| compound | case | method | remark | result |
|---|---|---|---|---|
| surface reaction HCl(ads) → Cl(ads) + H(ads) on Co/Si-terminated CoSi(100) | - | rev-vdW-DF2 | this method missed its lab check | intrinsic activation energy of the surface step, from the adsorbed reactant 0.09 eV; transition-state energy relative to the gas-phase reactant -0.37 eV |
| InGaZnO4 in the amorphous state | Zn atom (neighbours O at 1.86, 1.98 and 2.05 Å; nearest metal Ga at 2.76 Å; 1.9 Å from the defect) at an O vacancy (charge +1; the missing O was bonded to 2 Ga and 1 Zn; nearest metals Ga at 1.7 Å, Zn at 1.9 Å, In at 2.8 Å, Ga at 2.8 Å and In at 3.4 Å) | LAK on r2SCAN geometries | a learned potential made the glass; this form is never the stable one in HSE06 | N_s↑ − N_s↓ in the atom's PAW sphere 0.026 electrons; atomic p spin population (PAW sphere) 0.043 electrons; d-orbital spin population in the atom's PAW sphere 0.022 electrons |
| α-cristobalite SiO2(101) with a single-silanol density of 4.9 nm⁻² | band of the O-H stretch of weakly hydrogen-bonded OH bonded to Si (one mode per cell) at the reacting site after the step O-H* + HfCp(NMe2)3 → O-Hf(C5H5)(NMe2)2* + HNMe2, simulation cell of 1.6 nm² | r2SCAN+rVV10 | such values missed their lab check in r2SCAN+rVV10; the product may have lower forms; rough for a hydrogen-bonded group | Morse estimate of the anharmonic vibrational wave number 3519 cm^-1 |
| dissociative ionization of gas-phase HfOBr2 by electron impact to give HfOBr⁺ + Br + 2e⁻ | - | ωB97M-V//ωB97X-D3(BJ) | not checked against measurements | thermochemical threshold at 0 K 11.89 eV |
| elementary step cyclo[CH2CH2CH2CH2CH2CH2]* → cyclo[CH2CH2CH2CH2CH2CH]* + H* on the Ni(111) surface | - | r2SCAN+rVV10//rev-vdW-DF2 | the same calculation in rev-vdW-DF2 missed its lab check | intrinsic activation energy of the surface step, from the adsorbed reactant 0.82 eV; transition-state energy relative to the gas-phase reactant 0.09 eV |
| breakdown of CH2C already adsorbed on Al-terminated Al3Ta(110) into CH2* and adsorbed C | - | harmonic transition-state theory on optB88-vdW//rev-vdW-DF2 | the same calculation in rev-vdW-DF2 missed its lab check on barriers | log10(k_f/s⁻¹) at 200 °C -5.4; log10(k_f/s⁻¹) at 300 °C -2.1; log10(k_f/s⁻¹) at 400 °C 0.1; log10 of the reverse rate coefficient in s⁻¹ per surface site at 300 °C, for unit coverages of the reacting species 4.5 |
| planar layered-hexagonal GaN, constrained flat | epitaxially strained to the (0001) plane of the wurtzite phase at +1% biaxial strain | r2SCAN+rVV10 | not checked against measurements | lattice parameter a 3.209 angstrom; unit-cell edge c 4.949 angstrom |
| gas-phase dissociation Si(iPr)4 → Si(iPr)3 + iPr | - | PBE0-D3(BJ)//ωB97X-D3(BJ) | not checked against measurements | bond dissociation energy at 0 K 3.27 eV |